DFT results

At the r2SCAN+rVV10 level, a Ru atom (in C5H5Ru; bonded to 5 C, and to O and 2 Pt of the surface) of the adsorbed product of the step RuCp2 → Ru(C5H5)* + C5H5* on Pt(111)-(2×2) with 0.25 ML of O in fcc sites (adsorbate coverage of 0.94 per nm²) (remark: the program warned about the relaxation's electronic state; the product may have lower forms) shows a Ru-C bond length (min) of 2.14 Å, a largest bond length d(Ru–C) of 2.31 Å, an adsorbate–surface Ru–O bond length of 1.80 Å, a min. Ru-Pt bond length (to surface) of 2.66 Å, a distance from Ru to the farthest surface Pt atom bonded to it of 2.75 Å and a height along the surface normal, measured from the adsorbate-free slab's topmost heavy atom of 1.1 Å.